Simulation summary

Crystal	System	Theory	Remark	in-plane infrared intensity Ix + Iy per cell [km/mol]
α-cristobalite SiO2(101) surface with 4.9 single silanol groups per nm²	band of the bend of OH bonded to Si (the higher in wavenumber of 2 such; one mode per cell) at the reacting site after the step Mg-O-H* + Hf(NMe2)4 → Mg-O-Hf(NMe2)3* + HNMe2 (earlier: MgCp2 binds at O-H and loses Cp as CpH, then H2O replaces the grafted group's Cp with OH, releasing CpH), 1.6 nm² cell	GGA-PBEsol	not checked against measurements; the product may have lower forms; rough, from few k-points	38
Si(100)-(2×1)-H phase with all dimers doubly occupied as H–Si–Si–H	band of the wag of CH2 bonded to C and N (mixed with the umbrella of CH3 bonded to C; 5 modes per cell) at the reacting site after the step Si-H* + Hf(NEt2)4 → Si-Hf(NEt2)3* + HNEt2, 1.2 nm² cell	GGA-PBEsol	not checked against measurements; the product may have lower forms; rough, from few k-points	120